Calculated properties

r2SCAN+SOC gives MgGaAlSeS2Te in P1, no. 1 (+0.8% biaxial strain in the (001) plane) an energy relative to the unstrained cell of 0.456 meV/atom and a mean in-plane stress, positive in tension of 0.353 GPa. DFT (PBEsol) gives CsRbSbF5 in Amm2 (-1.6% biaxial strain in the (100) plane) an energy relative to the unstrained cell of 0.822 meV/atom and a mean in-plane stress, positive in tension of -0.420 GPa. PET-OMAD-S (machine-learned potential) predicts that Ta8Al in I4/mmm, no. 139 (-0.5% biaxial strain in the (001) plane) has an energy relative to the unstrained cell of 0.480 meV/atom and a mean in-plane stress, positive in tension of -0.898 GPa. BEEF-vdW predicts that CdI2-type HfS2 (-3% uniaxial strain along [11-20]) has an energy relative to the unstrained cell of 9.210 meV/atom and a uniaxial stress, positive in tension of -4.089 GPa. r2SCAN+rVV10 gives SiP in P-3m1, no. 164 (+2% biaxial strain in the (0001) plane) an energy relative to the unstrained cell of 10.28 meV/atom and a mean in-plane stress, positive in tension of 3.925 GPa. DFT-LDA gives NaBO2 in Cmc21, no. 36 (+3% uniaxial strain along [010]) (remark: doubtful: it relaxed to a cell whose proportions differ from the given one's by over 8%) an energy relative to the unstrained cell of 2.580 meV/atom and a uniaxial stress, positive in tension of 2.701 GPa. DFT (PBEsol) predicts that CuAlGaS3Br in Cm, no. 8 (+4.5% shear strain between [001] and [010]) has an energy relative to the unstrained cell of 3.608 meV/atom and a shear stress of 1.218 GPa. MACE-MPA-0+D3(BJ) (machine-learned potential) predicts that In3AsS3 in Cm, no. 8 (+3% uniaxial strain along [001]) has an energy relative to the unstrained cell of 3.286 meV/atom and a uniaxial stress, positive in tension of 1.254 GPa. DFT (PBEsol) gives wurtzite MgSe in P63mc, no. 186 (+0.75% uniaxial strain along [11-20]) an energy relative to the unstrained cell of 0.178 meV/atom and a uniaxial stress, positive in tension of 0.299 GPa. DFT (PBEsol) predicts that HfGeO4 in I41/a (+2.4% biaxial strain in the (001) plane) has an energy relative to the unstrained cell of 17.07 meV/atom and a mean in-plane stress, positive in tension of 10.73 GPa. DFT-LDA gives GaAlNP in P3m1, no. 156 (-2.25% uniaxial strain along [11-20]) an energy relative to the unstrained cell of 3.691 meV/atom and a uniaxial stress, positive in tension of -3.807 GPa. r2SCAN+D3(BJ) predicts that Fr4Na4Te3Se in I4mm, no. 107 (+2% uniaxial strain along [110]) has an energy relative to the unstrained cell of 1.243 meV/atom and a uniaxial stress, positive in tension of 0.488 GPa. DFT (PBEsol) gives ordered Cd0.8Hg0.2Te in R3m, no. 160 (+1.5% shear strain between [11-20] and [0001]) an energy relative to the unstrained cell of 0.294 meV/atom and a shear stress of 0.183 GPa. DFT (PBEsol) gives NaCaLaBr6 in P3, no. 143 (-1.5% biaxial strain in the (11-20) plane) an energy relative to the unstrained cell of 2.021 meV/atom and a mean in-plane stress, positive in tension of -0.796 GPa. rSCAN predicts that IrAsTe in Pmn21, no. 31 (+1% biaxial strain in the (100) plane) has an energy relative to the unstrained cell of 3.533 meV/atom and a mean in-plane stress, positive in tension of 2.694 GPa. rVV10 predicts that AlSCl in P3m1, no. 156 (+1.5% uniaxial strain along [1-100]) has an energy relative to the unstrained cell of 1.291 meV/atom and a uniaxial stress, positive in tension of 1.174 GPa. DFT (PBEsol) gives Al2CS in P-4m2, no. 115 (+4.5% shear strain between [001] and [110]) an energy relative to the unstrained cell of 7.928 meV/atom and a shear stress of 3.721 GPa. rVV10 predicts that NiO2F2 in P-1, no. 2 (+2.4% uniaxial strain along [010], other dimensions held) has an energy relative to the unstrained cell of 1.795 meV/atom and a uniaxial stress, positive in tension of 2.074 GPa. HISS predicts that ordered GaSb0.75P0.25 in P-43m, no. 215 (-4.5% uniaxial strain along [111]) has an energy relative to the unstrained cell of 21.70 meV/atom and a uniaxial stress, positive in tension of -5.915 GPa. r2SCAN meta-GGA predicts that CaWO4 in I41/a, no. 88 (+1.5% shear strain between [001] and [110]) has an energy relative to the unstrained cell of 0.310 meV/atom and a shear stress of 0.510 GPa. DFT (PBEsol) gives LaYCu2S4 in P-3m1, no. 164 (+1.5% biaxial strain in the (11-20) plane, other dimensions held) an energy relative to the unstrained cell of 5.887 meV/atom and a mean in-plane stress, positive in tension of 2.278 GPa. SevenNet-l3i5+D3(BJ) (machine-learned potential) gives orthorhombic SiS2 (-2.25% uniaxial strain along [010]) an energy relative to the unstrained cell of 0.390 meV/atom and a uniaxial stress, positive in tension of -0.236 GPa. PET-OMAD-S (machine-learned potential) gives rhombohedral GeTe (+3% uniaxial strain along [11-20], other dimensions held) an energy relative to the unstrained cell of 6.277 meV/atom and a uniaxial stress, positive in tension of 2.469 GPa. GFN1-xTB (tight binding) predicts that RuNi3Si8 in Pm-3m (+1.6% biaxial strain in the (001) plane) has an energy relative to the unstrained cell of 0.718 meV/atom and a mean in-plane stress, positive in tension of 0.559 GPa. WC predicts that ZnAl2O4 spinel in Fd-3m (-1.5% uniaxial strain along [110]) has an energy relative to the unstrained cell of 1.851 meV/atom and a uniaxial stress, positive in tension of -4.141 GPa. B1WC gives Ga4B2As3Sb3 in P3m1, no. 156 (+1.5% biaxial strain in the (0001) plane, other dimensions held) an energy relative to the unstrained cell of 4.733 meV/atom and a mean in-plane stress, positive in tension of 2.347 GPa. r2SCAN meta-GGA predicts that ordered Ge0.625Si0.375 in Pm, no. 6 (+3.6% biaxial strain in the (001) plane) has an energy relative to the unstrained cell of 32.02 meV/atom and a mean in-plane stress, positive in tension of 6.157 GPa. PET-OMat-S (machine-learned potential) predicts that PbCdSn2Sb4 in I-4 (+1.6% biaxial strain in the (001) plane, other dimensions held) has an energy relative to the unstrained cell of 4.198 meV/atom and a mean in-plane stress, positive in tension of 1.013 GPa. r2SCAN meta-GGA predicts that Sr2SnO4 in Cmce (-3% biaxial strain in the (100) plane) has an energy relative to the unstrained cell of 22.25 meV/atom and a mean in-plane stress, positive in tension of -8.365 GPa. DFT (PBEsol) gives Ga3AlPAs3 in Pmm2 (+0.5% biaxial strain in the (001) plane) an energy relative to the unstrained cell of 0.403 meV/atom and a mean in-plane stress, positive in tension of 0.583 GPa. rVV10 predicts that LiHgBr3 in C2/m, no. 12 (+1% biaxial strain in the (001) plane) has an energy relative to the unstrained cell of 0.463 meV/atom and a mean in-plane stress, positive in tension of 0.250 GPa. DFT (PBEsol) gives KBa2BiO5 in Immm, no. 71 (-3% biaxial strain in the (010) plane) an energy relative to the unstrained cell of 18.62 meV/atom and a mean in-plane stress, positive in tension of -5.507 GPa.